monoclinic C2CuN2Se2 (C2/m) | r²SCAN+D3(BJ) | mean distance from the Cu site to its 4 nearest neighbours 2.453 Å
MgCd3ZnS3Se2 (P1), P1 order with 45% unlike pairs | DFT (PBEsol) (remark: doubtful: it relaxed to a cell whose proportions differ from the given one's by over 8%) | volume 24.3 Å³ per atom
tetragonal CuAl8 (I4/mmm), same cell size and shape as NbAl8 | r²SCAN+D3(BJ) | theoretical band gap 0.00 eV
orthorhombic SrCaPb (Pnma), +2.4% shear, axes [010] and [001] | DFT (r2SCAN) | energy relative to the unstrained cell 1.545 meV/atom | shear stress 0.576 GPa